According to DFT (LDA), Mo₄As₅P (Cm, no. 8) (remark: doubtful: it includes the strain energy of another functional's geometry) has a mixing enthalpy with respect to P-6m2 Mo₂P₃ and P-6m2 Mo₂As₃ of 20.26 meV atom⁻¹.